{"formula": "Al3Ga4AsSb6", "sg": "Cm, no. 8", "xc": "r²SCANh", "calculated widest DOS gap near the Fermi level EF [eV]": 0.298, "calculated electronic gap between occupied and empty levels [eV]": 0.298}
{"formula": "Sc4SeS3", "sg": "Cmmm, no. 65", "case": "neutral Se vacancy defect (Vac_{Se}), 32-atom cell", "xc": "PBEsol", "density of states within about 0.4 eV of the Fermi energy [states/eV per atom]": 0.493}
{"formula": "La4GaSb", "sg": "C2/c", "case": "(100) surface, 8.2 Å film", "xc": "HSE06", "work function [eV]": 2.6}
{"formula": "Rh5VMg2B2", "sg": "P4/mbm, no. 127", "case": "Fe replacing vanadium (Fe_{V}), 1 in 4", "xc": "r²SCAN", "a-axis lattice constant [Å]": 9.363, "c lattice constant [Å]": 2.893, "avg. dopant–NN distance (10 neighbors) [Å]": 2.631, "atomic volume change ΔΩ/Ω0 [%]": -0.202}